{"compound": "tetragonal AuMg5Pd4", "space_group": "No. 123", "method": "DFT (r2SCAN)", "reflectance (450 nm) [%]": 62, "reflectance (550 nm) [%]": 64, "reflectance (633 nm) [%]": 75, "reflectance (650 nm) [%]": 78}
{"compound": "LaRhAuSi2", "space_group": "I-4m2", "method": "DFT (r2SCAN)", "reflectance (450 nm) [%]": 39, "reflectance (550 nm) [%]": 44, "reflectance (633 nm) [%]": 48, "reflectance (650 nm) [%]": 49}
{"compound": "tetragonal AuNb4Ta4", "space_group": "No. 139", "method": "DFT (r2SCAN)", "reflectance (450 nm) [%]": 53, "reflectance (550 nm) [%]": 59, "reflectance (633 nm) [%]": 62, "reflectance (650 nm) [%]": 63}
{"compound": "half-Heusler HfIrAs", "space_group": "F-43m", "method": "DFT (r2SCAN)", "reflectance (450 nm) [%]": 45, "reflectance (550 nm) [%]": 43, "reflectance (633 nm) [%]": 40, "reflectance (650 nm) [%]": 40}
{"compound": "orthorhombic Cu2PS3", "space_group": "No. 44", "method": "DFT (r2SCAN)", "reflectance (450 nm) [%]": 33, "reflectance (550 nm) [%]": 26, "reflectance (633 nm) [%]": 31, "reflectance (650 nm) [%]": 32}
{"compound": "tetragonal GaNb14Ta", "space_group": "No. 123", "method": "DFT (r2SCAN)", "reflectance (450 nm) [%]": 53, "reflectance (550 nm) [%]": 58, "reflectance (633 nm) [%]": 67, "reflectance (650 nm) [%]": 67}
{"compound": "YSc4Al2", "space_group": "R-3m", "method": "DFT (r2SCAN)", "reflectance (450 nm) [%]": 52, "reflectance (550 nm) [%]": 55, "reflectance (633 nm) [%]": 51, "reflectance (650 nm) [%]": 50}
{"compound": "orthorhombic Bi3N2Sr7", "space_group": "No. 65", "method": "r2SCAN+rVV10", "reflectance (450 nm) [%]": 34, "reflectance (550 nm) [%]": 30, "reflectance (633 nm) [%]": 26, "reflectance (650 nm) [%]": 25}
{"compound": "hexagonal BaCu2Sr", "space_group": "No. 186", "method": "r2SCAN+rVV10", "reflectance (450 nm) [%]": 42, "reflectance (550 nm) [%]": 57, "reflectance (633 nm) [%]": 72, "reflectance (650 nm) [%]": 71}
{"compound": "cubic Ca12SrZn6", "space_group": "No. 204", "method": "DFT (r2SCAN)", "reflectance (450 nm) [%]": 71, "reflectance (550 nm) [%]": 70, "reflectance (633 nm) [%]": 74, "reflectance (650 nm) [%]": 75}
{"compound": "orthorhombic Cu3Pd5", "space_group": "No. 65", "method": "DFT (r2SCAN)", "reflectance (450 nm) [%]": 60, "reflectance (550 nm) [%]": 65, "reflectance (633 nm) [%]": 68, "reflectance (650 nm) [%]": 68}
{"compound": "monoclinic Ba4Bi5Pd2", "space_group": "No. 10", "method": "r2SCAN+rVV10", "reflectance (450 nm) [%]": 47, "reflectance (550 nm) [%]": 44, "reflectance (633 nm) [%]": 46, "reflectance (650 nm) [%]": 46}
{"compound": "Sc2TeS", "space_group": "P63/mmc", "method": "DFT (r2SCAN)", "reflectance (450 nm) [%]": 30, "reflectance (550 nm) [%]": 45, "reflectance (633 nm) [%]": 48, "reflectance (650 nm) [%]": 48}
{"compound": "Zr2Mo", "space_group": "C2/m", "method": "DFT (r2SCAN)", "reflectance (450 nm) [%]": 54, "reflectance (550 nm) [%]": 54, "reflectance (633 nm) [%]": 52, "reflectance (650 nm) [%]": 53}
{"compound": "tetragonal AgGaMg2", "space_group": "No. 123", "method": "DFT (r2SCAN)", "reflectance (450 nm) [%]": 78, "reflectance (550 nm) [%]": 81, "reflectance (633 nm) [%]": 87, "reflectance (650 nm) [%]": 88}
{"compound": "hexagonal Zn2Zr", "space_group": "No. 194", "method": "DFT (r2SCAN)", "reflectance (450 nm) [%]": 47, "reflectance (550 nm) [%]": 46, "reflectance (633 nm) [%]": 49, "reflectance (650 nm) [%]": 50}
{"compound": "orthorhombic Ag3Ga2La3", "space_group": "No. 63", "method": "DFT (r2SCAN)", "reflectance (450 nm) [%]": 50, "reflectance (550 nm) [%]": 55, "reflectance (633 nm) [%]": 57, "reflectance (650 nm) [%]": 57}
{"compound": "TaMnAl2", "space_group": "P4mm", "method": "DFT (r2SCAN)", "reflectance (450 nm) [%]": 56, "reflectance (550 nm) [%]": 53, "reflectance (633 nm) [%]": 52, "reflectance (650 nm) [%]": 52}
{"compound": "tetragonal BiGe3La2Pd4", "space_group": "No. 115", "method": "DFT (r2SCAN)", "reflectance (450 nm) [%]": 39, "reflectance (550 nm) [%]": 49, "reflectance (633 nm) [%]": 48, "reflectance (650 nm) [%]": 49}
{"compound": "tetragonal GeSb2Ti5", "space_group": "No. 140", "method": "DFT (r2SCAN)", "reflectance (450 nm) [%]": 45, "reflectance (550 nm) [%]": 43, "reflectance (633 nm) [%]": 46, "reflectance (650 nm) [%]": 47}
{"compound": "LaAuIn5", "space_group": "P4/mmm", "method": "DFT (r2SCAN)", "reflectance (450 nm) [%]": 65, "reflectance (550 nm) [%]": 66, "reflectance (633 nm) [%]": 71, "reflectance (650 nm) [%]": 71}
{"compound": "cubic GeLa6Zn23", "space_group": "No. 225", "method": "DFT (r2SCAN)", "reflectance (450 nm) [%]": 63, "reflectance (550 nm) [%]": 65, "reflectance (633 nm) [%]": 63, "reflectance (650 nm) [%]": 63}
{"compound": "HfCo6P4", "space_group": "P-6m2", "method": "DFT (r2SCAN)", "reflectance (450 nm) [%]": 48, "reflectance (550 nm) [%]": 50, "reflectance (633 nm) [%]": 50, "reflectance (650 nm) [%]": 50}
{"compound": "orthorhombic Au3Cu2Pd3", "space_group": "No. 47", "method": "DFT (r2SCAN)", "reflectance (450 nm) [%]": 51, "reflectance (550 nm) [%]": 58, "reflectance (633 nm) [%]": 62, "reflectance (650 nm) [%]": 63}